{"compound": "RuTaAs", "space_group": "No. 216", "system": "(110) facet, RuTaAs termination above RuTaAs, from the bulk band edges", "method": "HSE06", "ionization potential [eV]": 4.34}